DFT (r2SCAN) gives Ta at the (21-31) twin boundary in hcp Ru (substituting for Ru, 1.07 solute atoms per nm²) a minimum Ta-Ru internuclear distance of 2.53 Å, a Q_Bader of solute Ta of 1.42 e and an expansion normal to the boundary relative to the clean boundary of 0.04 Å.